First-principles data

Ni₄SnGe₂Si (Pm) / DFT (r2SCAN) / net moment: 0.00 μB/atom
MnOF (Pmn21) / r2SCAN+rVV10 / net moment: 0.00 μB/atom
rhombohedral lanthanum cobaltate / DFT (PBE) / net moment: 0.00 μB/atom; vs experiment: LaCoO3 (phase not stated): saturation moment per atom 0.12 μB (10 K, tensile-strained epitaxial film on LSAT(110), magnetization curve)
Li₃Mn₄O₇ (R3) / r2SCAN+U / net moment: 1.21 μB/atom
WTeSe (P6₃mc) / r2SCAN+D4 / net moment: 0.00 μB/atom
Zr₃Ni₄Ge₂Te₂ (I4̄2m) / DFT (r2SCAN) / net moment: 0.00 μB/atom
MnBO₃ (R3̄) / r2SCAN+U / net moment: 0.80 μB/atom
Cs₃IO₅ (Cmcm) / DFT (r2SCAN) / net moment: 0.00 μB/atom
Nd₃GaO₆ (Cmc2₁) / DFT (r2SCAN) (remark: 4f moments left out) / net moment: 0.00 μB/atom
Y₂SeS₂ (Fddd) / DFT (r2SCAN) / net moment: 0.00 μB/atom
K₄Ag₃O₄ (C2/m) / DFT (r2SCAN) / net moment: 0.00 μB/atom
CsGaSnTe4 (C2/c) / r2SCAN+rVV10 / net moment: 0.00 μB/atom
NaLi2Si (F-43m) / DFT (PBE) / net moment: 0.00 μB/atom
KMnF₅ (P4/m) / r2SCAN+U / net moment: 0.00 μB/atom
BaPbNi₂O₆ (P312) / DFT (r2SCAN) (remark: the magnetic order is undecided) / net moment: 0.20 μB/atom
FeBe₃ (P6₃/mmc) / DFT (PBE) / net moment: 0.00 μB/atom
SrLaMgAg (F4̄3m) / DFT (r2SCAN) / net moment: 0.00 μB/atom
Hf₃Zr₃N (R3) / DFT (r2SCAN) / net moment: 0.00 μB/atom
CsSrCl3 (Cmcm) / DFT (PBE) / net moment: 0.00 μB/atom
BaMg₃Zn₂ (P6/mmm) / DFT (r2SCAN) / net moment: 0.00 μB/atom
Ti₃NbC₄ (I4/mmm) / DFT (r2SCAN) / net moment: 0.00 μB/atom
Rb₂ZrSe₃ (C2/c) / HSEsol / net moment: 0.00 μB/atom
Hg₃S₂F₂ (I2₁3) / HSE06+D3 / net moment: 0.00 μB/atom
tetragonal thallium indium selenide (I4/mcm) / HSEsol / net moment: 0.00 μB/atom
NaSr₂NI₂ (R3̄m) / DFT (r2SCAN) / net moment: 0.00 μB/atom
NaCrCl₃ (I4/mcm) / r2SCAN+U+rVV10 / net moment: 0.00 μB/atom
MnZnSb (R3m) / DFT (r2SCAN) / net moment: 0.00 μB/atom
Np₂Ir₃In (P6₃/mmc) / DFT (r2SCAN) / net moment: 0.00 μB/atom
Rb2SbCl6 (P4/mmm) / r2SCAN+D3 / net moment: 0.00 μB/atom
NaMnCrF6 (P42nm) / DFT (PBE) / net moment: 0.00 μB/atom; vs experiment: NaMnCrF6 (phase not stated): saturation moment per atom 0.67 μB (4.2 K)
Au₃TaSe₄ (P4̄3m) / r2SCAN+rVV10 / net moment: 0.00 μB/atom
PbMg₂Cl₆ (P3̄1m) / HSEsol / net moment: 0.00 μB/atom